Calculated properties

Formula; Case; Functional; Remark; Shift of the onset of the O K-edge absorption (relative to the same atom without the defect) [eV]; Shift of the centroid of the O K-edge absorption (relative to the same atom without the defect) [eV]
low-density a-InGaZnO4 (ρ = 5.24 g/cm³); "O atom (neighbours Ga at 2.00 Å (which has 5 O), Zn at 2.03 Å (5 O), Zn at 2.08 Å (4 O), In at 2.10 Å (4 O); 2.91 Å from the defect) at an O vacancy (charge +2; the missing O was bonded to 1 In, 1 Ga and 1 Zn; nearest metals In at 2.6 Å, Zn at 2.9 Å and Zn at 3.4 Å)"; LAK with a full core hole on r²SCAN geometries; "such values missed their lab check; a learned potential made the glass; includes a lasting rearrangement of the glass"; -1.58; -0.34